Computed values

Formula  Space group  Case  Theory  Work function [eV]
AuCu$_{2}$Pd$_{2}$  #12  (0 0 1) slab, 4.3-Å-thick slab  TASK  4.06